First-principles data

Si substituting for Ru at the Σ7 (321)[-111] symmetric tilt grain boundary in CsCl-type RuAl, substituting for Ru 1.2 Å from the boundary plane, one solute atom per 1.00 nm²; r2SCAN (remark: not checked against measurements); energy of the segregated solute minus that of the solute on a substitutional site in bulk RuAl: -0.90 eV